First-principles data

Q: What does HSE06 give for neutral antisite Sc on the Ba sublattice (site 1 of 2) in Ba3Sc2BiO9 (P-3m1) (cell size N_atoms = 30)?
A: The average DOS within approximately ±0.4 eV of the Fermi level is 0.386 states/eV per atom.

Q: What does rMS-RPBEl give for Mg substituting for Bi (site 2 of 2) in Pd3Bi (Pmma) (1 out of 8)?
A: The average DOS within approximately ±0.4 eV of the Fermi level is 0.546 states/eV per atom.

Task: estimate the LDA result for Lu substituting for Ti in TiCoSi (P31m) (1 out of 9).
Answer: average DOS within approximately ±0.4 eV of the Fermi level 0.714 states/eV per atom

Q: What does PBEsol give for a neutral Y vacancy (site 2 of 2) in Y8InSn5 (I-4) (28-atom cell)?
A: The average DOS within approximately ±0.4 eV of the Fermi level is 0.701 states/eV per atom.

Q: What does HSE03 give for CsCl-type CaPd (Pm-3m)?
A: The average DOS within approximately ±0.4 eV of the Fermi level is 0.340 states/eV per atom.

Task: estimate the r2SCAN result for Sb substituting for Sn in Fe3SnC (Pm-3m) (1 in 8).
Answer: average DOS within approximately ±0.4 eV of the Fermi level 0.776 states/eV per atom

Task: estimate the HSEsol result for Zn substituting for Al (8-fold site) in RuRh2Al3 (P4/mmm) (1 out of 12).
Answer: average DOS within approximately ±0.4 eV of the Fermi level 0.213 states/eV per atom

Task: estimate the PBEsol result for Zn2VFe3O8 (R-3m) (remark: doubtful).
Answer: average DOS within approximately ±0.4 eV of the Fermi level 0.514 states/eV per atom, degree of spin polarisation around EF -61.01 % and maximum local spin moment 3.710 Bohr magnetons